In experiments on Mo3P (I-42m), the superconducting temperature is 5.31 K. When Mo3P (I-42m) is calculated with r²SCAN, the electron-phonon coupling strength is 0.94, the partial λ of the lowest three phonon branches relative to λ_tot is 15 %, the T_c is 11 K, the anisotropic superconducting transition temperature is 12 K, the critical temperature T_c estimated with McMillan's equation is 12 K and the Allen-Dynes superconducting critical temperature is 12 K. We ran r2SCAN+U on ZnNi4O5 (C2/m) (at 300 K) and found that its phonon frequency below which 50% of the heat is carried is 76 cm-1 and its phonon frequency below which 90% of the heat is carried is 229 cm-1. When Er3GaS6 (Cmc21) is calculated with r²SCAN (remark: signs depend on the cell's orientation), the r33 (electronic contribution) is 1.07 pm/V, the r23 (electronic contribution) is -0.86 pm/V, the r42 (electronic contribution) is -0.82 pm/V, the r13 (electronic contribution) is -0.64 pm/V and the r51 (electronic contribution) is -0.63 pm/V. When Bi2Ge3Te6 (R3m) is calculated with r2SCAN+SOC (remark: The undoped crystal's own electrons and holes change the coefficient by 10 μV/K or more up to 10²⁰ per cm³ at 300 K, up to 10²⁰ at 600 K and up to 10²⁰ at 900 K, and the second set's often at heavier doping and lower temperature too. Those values, of which some even have their sign reversed, hang on the overlap, and on giving electrons and holes the same relaxation time. r2SCAN can close a real gap. HSE06 gives these bands no gap), the σ/τ at zero doping and T = 300 K is 11 ×10¹⁸ per Ω m s, the σ/τ at zero doping and T = 600 K is 17 ×10¹⁸ per Ω m s and the σ/τ at zero doping and T = 900 K is 22 ×10¹⁸ per Ω m s.